{"formula": "tetragonal Ti4WN5", "sg": "I4/mmm, No. 139", "xc": "GGA-PBEsol", "DOS near EF (about ±0.2 eV) [states/eV per atom]": 0.438}